amorphous InGaZnO4 of low density (5.24 g/cm³), O atom (bonded to 1 In, 1 Ga and 1 Zn; 3.63 Å from the defect) at an O vacancy (charge 0; the missing O was bonded to 2 In and 2 Zn; nearest metals In at 1.8 Å, In at 2.2 Å, Zn at 2.5 Å and Zn at 2.6 Å) by LAK on r²SCAN geometries (remark: such values missed their lab check; a learned potential made the glass) → ¹⁷O quadrupole coupling constant (C_Q) 4.63 MHz